Calculated properties

Compound  Space group  Case  Method  Remark  Formation energy from the elements [eV atom⁻¹]  experiment
Ag2CdSnSe2Te2  C2, monoclinic  -  LDA  doubtful: it includes the strain energy of another functional's geometry  -0.17  -
CaAu4P2  R-3m  -  PET-MAD-S 1.6 (machine-learned potential)  -  -0.29  -
Ti-Ni compound TiNi5  C2/m, monoclinic  -  LDA  doubtful: it includes the strain energy of another functional's geometry  -0.31  -
Ba2Sr2Zn  I4/mmm  -  LDA  doubtful: it includes the strain energy of another functional's geometry  -0.03  -
Sr2IrCd2  C2/m  -  r²SCAN  -  -0.30  -
InB3Al4N8  R3m  -  PET-OMat-S (machine-learned potential)  -  -0.78  -
As4Se3 (tetraarsenic triselenide)  R-3m, rhombohedral  -  r2SCAN+D3(BJ)  -  -0.07  -
La4CuIn3  P4/mmm  -  r²SCAN  -  -0.51  -
Be6CdHgTe8  F-43m  -  r²SCAN  -  -0.38  -
Au4B (gold boride)  R-3m, rhombohedral  -  HSE06  doubtful: it includes the strain energy of another functional's geometry  0.33  -
ZrHf2S (zirconium hafnium sulfide)  Cmcm, orthorhombic  -  HSE06  -  -0.82  -
Ce-Cu-Pt-In compound Ce4CuPt3In2  Amm2, orthorhombic  -  PET-OMat-S (machine-learned potential)  -  -0.84  -
PbCd2ZnSe4  Cm  -  PBEsol  -  -0.48  -
InGa3Al2N6 (indium gallium aluminum nitride)  C222, orthorhombic  -  r2SCAN+D3(BJ)-ATM  doubtful: it includes the strain energy of another functional's geometry  -0.88  -
Ti3Au3Zn3Al2Ga  P-1, triclinic  P-1 site ordering, fraction of unlike pairs = 44%  HSE06  doubtful: it includes the strain energy of another functional's geometry  -0.37  -
MgPb4S2Se3  R3m, rhombohedral  -  r²SCAN  -  -0.68  -
TaVSe5  P-1  -  r²SCAN  doubtful: it includes the strain energy of another functional's geometry  -0.57  -
Hf2Al2NbN5  R-3m  -  PET-OMat-S (machine-learned potential)  -  -1.32  -
In2Te5  C2/m  -  BLYP  doubtful: it includes the strain energy of another functional's geometry  0.00  In2Te5 (phase not stated): formation enthalpy = -175.3 kJ/mol (298.15 K)
Mo2VSe4Te2  P3m1, trigonal  -  rev-vdW-DF2  -  -0.51  -
Pr-Ag-Al compound PrAgAl3  I4mm, tetragonal  -  PET-OMat-S (machine-learned potential)  -  -0.43  -
SrAl2SnO6  P4/mmm  -  r²SCAN  -  -2.54  -
BaAs (barium arsenide)  P63/mmc, hexagonal  -  RPA@r2SCAN  -  -1.14  -
Ca-Sc-Pt compound CaSc2Pt3  P4/mmm, tetragonal  -  MACE-MPA-0 (machine-learned potential)  -  -1.15  -
Pd-Bi-Sn compound PdBiSn  R3m, rhombohedral  -  PET-OMat-S (machine-learned potential)  -  -0.15  -
Ti3Ge  Pm-3n  -  r²SCAN  -  -0.44  -
LaHf5N4 (lanthanum hafnium nitride)  C2/m, monoclinic  -  r²SCAN  -  -1.42  -
MoPt2Cd  P4/mmm  -  PET-OMat-S (machine-learned potential)  -  -0.33  -
La-Ce-Cu-Sn compound LaCeCu2Sn2  P-6m2, hexagonal  -  HSE06  doubtful  -0.84  -
ordered K0.5Na0.5Mg0.5Cd0.5Bi  Pmm2, orthorhombic  -  r2SCAN+SOC  doubtful: it includes the strain energy of another functional's geometry  -0.46  -
Zr-Pd-Au-Pb compound ZrPdAuPb  F-43m, cubic  -  PET-OMat-S (machine-learned potential)  -  -0.35  -
In4NPAs2  P-4m2, tetragonal  -  PBEsol  -  -0.03  -